DFT results

A germanium dopant on an oxygen site in cupric oxide (CuO) (P42/mmc) (Ge doping level: 12.5%) was studied in PBEsol, where its density of states within about 0.4 eV of the Fermi energy equals 0.477 states/eV per atom.
Within vdW-DF3-opt1, rock-salt HfC (Fm-3m) is found to have a density of states within about 0.4 eV of the Fermi energy of 0.142 states/eV per atom.
Within LDA, an arsenic dopant on a silicon site in Ge3Si (R-3) (1-in-16 replacement) is found to have a density of states within about 0.4 eV of the Fermi energy of 0.215 states/eV per atom.
An iridium dopant on a silicon site in trinickel silicide (Ni3Si) (Pm-3m) (1-in-8 replacement) was studied in optB88-vdW, where its density of states within about 0.4 eV of the Fermi energy equals 0.890 states/eV per atom.
Within HSEsol, a gold dopant on a palladium site (site 1 of 2) in MgPd2Cu (I4/mmm) (1-in-16 replacement) is found to have a density of states within about 0.4 eV of the Fermi energy of 0.198 states/eV per atom.
A gallium dopant on a germanium site in Y2Rh3Ge (R-3m) (1-in-4 replacement) was studied in WC, where its density of states within about 0.4 eV of the Fermi energy equals 0.540 states/eV per atom.
La3PSe2 (C2/m) was studied in HSE06, where its density of states within about 0.4 eV of the Fermi energy equals 0.370 states/eV per atom.
Within r2SCAN-L, Ta2Si (I4/mcm) is found to have a density of states within about 0.4 eV of the Fermi energy of 0.576 states/eV per atom.
A neutral P vacancy (10-fold site) in Ni12P5 (P-1) (34-atom cell) was studied in HSE06 (remark: doubtful: the average over energy may be far from the value at the Fermi level itself, and can even change the other way), where its density of states within about 0.4 eV of the Fermi energy equals 0.301 states/eV per atom.
In substituting for Ga in ScZn2Ga (P4/mmm) (1 in 8) was studied in HSE06, where its density of states within about 0.4 eV of the Fermi energy equals 0.451 states/eV per atom.
Within r²SCAN, Ru5Ni6Co (Immm) is found to have a density of states within about 0.4 eV of the Fermi energy of 1.186 states/eV per atom, a spin polarization P close to the Fermi level of -10.39 % and a largest local spin magnetic moment μ_spin of 2.107 μB.
PtCo3Al4 (P4/mmm) was studied in MVS, where its density of states within about 0.4 eV of the Fermi energy equals 0.404 states/eV per atom.
Within vdW-DF3-opt1, TaNbCo2Cu2 (Cm) is found to have a density of states within about 0.4 eV of the Fermi energy of 1.230 states/eV per atom.
An iridium dopant on a cobalt site in CoAlSi (F-43m) (1-in-8 replacement) was studied in LDA, where its density of states within about 0.4 eV of the Fermi energy equals 0.596 states/eV per atom.
A neutral missing bismuth atom (site 1 of 2) in InBi4Te7 (P-3m1) (periodic cell with 36 atoms) was studied in rVV10 (remark: doubtful: the average over energy may be far from the value at the Fermi level itself, and can even change the other way), where its density of states within about 0.4 eV of the Fermi energy equals 0.308 states/eV per atom.
An arsenic dopant on a silicon site (site 5 of 5) in Ge5Si5C2 (P1) (1-in-10 replacement) was studied in PBEsol, where its density of states within about 0.4 eV of the Fermi energy equals 0.203 states/eV per atom.
A zirconium dopant on a tantalum site in D022 tantalum trialuminide (Zr doping level: 20%) was studied in PBEsol, where its density of states within about 0.4 eV of the Fermi energy equals 0.226 states/eV per atom.
LaAl (Cmcm) was studied in HSE06, where its density of states within about 0.4 eV of the Fermi energy equals 0.487 states/eV per atom.
A neutral missing molybdenum atom in Ti6MoCu (I4/mmm) (periodic cell with 32 atoms) was studied in HSE06, where its density of states within about 0.4 eV of the Fermi energy equals 0.936 states/eV per atom.
Within WC, a chlorine dopant on an oxygen site in Zr3Al2O (P4132) (1-in-4 replacement) is found to have a density of states within about 0.4 eV of the Fermi energy of 0.478 states/eV per atom.
A boron dopant on a carbon site (next to 1 Al and 3 W) in WAlC2 (P3m1) (1-in-18 replacement) was studied in r2SCAN+rVV10, where its density of states within about 0.4 eV of the Fermi energy equals 0.337 states/eV per atom.
Within PBEsol, neutral cobalt on the nickel site (next to 8 Al, 2 Co and 4 Rh) in Rh3CoNi3Al7 (P1) (periodic cell with 28 atoms) is found to have a density of states within about 0.4 eV of the Fermi energy of 0.482 states/eV per atom.
Within HISS, an iron dopant on a cobalt site (site 1 of 3) in NbWCo4 (P-3m1) (1-in-24 replacement) is found to have a density of states within about 0.4 eV of the Fermi energy of 0.328 states/eV per atom, a spin polarization P close to the Fermi level of 24.60 %, a total spin magnetic moment of the cell of 53.49 μB and a largest local spin magnetic moment μ_spin of 3.457 μB.
CaIr2Si (I41/amd) was studied in PBEsol, where its density of states within about 0.4 eV of the Fermi energy equals 0.479 states/eV per atom.